DFT results

crystal	space group	method	result
BiMg2O6V	Cmcm, orthorhombic	hybrid DFT (HSE06)	calculated bandgap 4.69 eV
CsF2I	C2/m, monoclinic	r²SCAN+rVV10	net magnetization 0.00 μB/atom